DFT results

Crystal; Space group; Case; Functional; Result
rutile VO2; P42/mnm; (100) surface, 11.5 Å film; SevenNet-0 (machine-learned potential); γ_surf 0.64 J/m2
BiNbLi2O6; R-3, No. 148; neutral Nb monovacancy, 40-atom cell; PBEsol; "average displacement of first-nearest-neighbor atoms away from the defect site 0.140 Å; maximum host-atom displacement 1.092 Å"